* pseudomorphic Pt on Al(110): rev-vdW-DF2 (remark: the same calculation in r2SCAN+rVV10 missed its lab check on wetting; the first layer mixes with or tears the substrate; a form with a torn or sheared substrate is lower) energy to add 2 monolayers together from the unstrained bulk metal, per cell with one atom in each -1.10 eV